Calculated properties

Formula, Symmetry, System, Theory, Remark, Result
elementary step Rh(cyclo[CCHCHCHCH])(COD)* → Rh(COD)* + cyclo[CCHCHCHCH]* over Rh(100), -, "cod: 1,5-cyclooctadiene", harmonic transition-state theory on RPBE//rev-vdW-DF2, -, "common logarithm of the rate constant of the back reaction in s⁻¹ per site, at 300 °C and unit coverages 10.2"
isolated V atom on free-standing monolayer octahedral (1T) PtSe2 with one Pt site vacant, -, at the saddle point for penetration through the sheet, r²SCAN+rVV10, the top is a crossing of two electronic states, out-of-plane position relative to the sheet center plane 2.56 Å; atoms-in-molecules (AIM) charge on V 1.15 e; local magnetic moment on the V atom from Hirshfeld partitioning 2.59 μB; spin moment of the whole cell (N↑ − N↓) 1 μB; d_min(V–Se) 2.37 Å; d_min(V–Pt) 2.69 Å
beta-silicon nitride, -, "Hf_Si-Ge_Si complex, charge -1, spin 1/2, about C1 symmetry, nucleus: Si with 4 N at 1.68 to 1.78 Å, 2.89 Å from the atom with the most spin, the lower in isotropic coupling's size of 2 such", HSE06, this charge is never the stable one; the isotropic part lacks core polarization, eigenvalue of A(²⁹Si) closest to zero 7.76 MHz; middle principal silicon-29 HFC value by magnitude 8.13 MHz; largest-magnitude principal value of the ²⁹Si hyperfine tensor -11.5 MHz
SrRuO3/t-PbTiO3 (P4mm)/SrRuO3 (001) junction with RuO2-terminated electrodes at zero bias (short circuit), -, "t = 17 cation planes, PbO termination, cubic SrRuO3 perovskite electrodes at the film's in-plane lattice constant, abrupt monodomain slab, complete Ca substitution of the film's top terminal cation plane", r²SCAN+rVV10, "not checked against measurements; sensitive to spin; a band edge is near the Fermi level in r2SCAN+rVV10, so carriers may spill into the film; such voltages were far off in lab checks, mostly with the wrong sign", Vbi at D = 0 (top electron barrier minus bottom) 0.07 V
monoclinic zirconia, "P21/c, monoclinic", "Ta_Zr-Ge_Zr complex, charge +1, atom: Ge with 6 O at 1.86 to 2.17 Å, part of the defect", PBEsol ΔSCF on r²SCAN geometries, such values missed their lab check, Ge 2p BE shift referenced to the germanium-on-zirconium defect with charge 0 0.16 eV
monoclinic hafnium oxide, "P21/c, monoclinic", "Sc_Hf-N_O complex, charge -1, spin 1/2, on the O site with 4 Hf at a mean 2.20 Å, about C1 symmetry, nucleus: Hf with 6 O at 2.08 to 2.24 Å and 1 N at 2.19 Å, 2.19 Å from the atom with the most spin", PBEsol on HSE06 geometries, this charge is never the stable one, net spin within the atom's Voronoi cell -0.006 electrons
indium phosphide (InP), -, "Rh_In, overall spin moment 2 μB when the defect charge is 0, 3 μB when it is -1", r2SCAN, "the spin is unsure; such barriers missed their lab check, and real ones can be far lower", "ΔEb for electron capture, q = 0 (classical, from potential energy curves along the configuration coordinate) 0.06 eV; Eb (Marcus), electron capture, q = 0 0.06 eV; Marcus barrier for hole capture in charge state -1 0.49 eV"
gaseous NiF(iPr-amd), -, "name: (N,N'-diisopropylacetamidinato)fluoronickel", G0W0@ωB97X-D3(BJ)//ωB97X-D3(BJ), not checked against measurements, "vertical ionization energy from occupied level 49 (counted from the HOMO, degenerate levels as one) 33.4 eV"
amorphous SiO2 with 4.1 OH per nm², -, "those unreacted O-H bonds that were held in place (3 per cell) around the step O-H* + O-SiH3* → (O)2SiH2* + H2 (earlier: SiH3(NiPr2) binds at O-H and loses NiPr2 as HNiPr2), 1.5 nm² cell", finite-field PBEsol, "not checked against measurements; one small patch, and a learned potential made the glass; the product may have lower forms; each bond is taken as a local mode", total IR intensity of their stretching modes after the reaction step (electric field normal to the surface) 50 km/mol
•Ga≡N3 defect near the HfO2/GaN(0001) interface, -, "0.7 Å into the GaN from interface 1, the Ga face, (0001), of GaN against HfO2, total charge 0, reaction: Ga• + NH3 → Ga-NH2 + H", r²SCAN+rVV10, "one path at one site in one model; the released atom ends up bonded, not free; the products have a lower arrangement; the end differs between HSE06 and r2SCAN; not checked against measurements", activation energy of the reverse reaction 0.35 eV
(1-102)-oriented α-Al2O3 with 6.6 HF/nm² adsorbed on a previously adsorbate-free surface, -, "removal of one surface atom as AlF3(g), 1.22 nm² surface cell", r²SCAN+rVV10, not checked against measurements; an upper bound, "lowest removal energy found among the sites, with any ligands supplied by the surface 5.12 eV"
zircon-type hafnium silicate, -, "Si_Hf-B_Si complex, charge -2, spin 1/2, about Cs symmetry, nucleus: Si with 3 O at 1.75 to 1.80 Å, part of the defect and with the most spin", HSE06, the isotropic part lacks core polarization, isotropic HFCC of ²⁹Si -2523 MHz; ²⁹Si anisotropic hyperfine parameter b (with A∥ = a + 2b) -49.9 MHz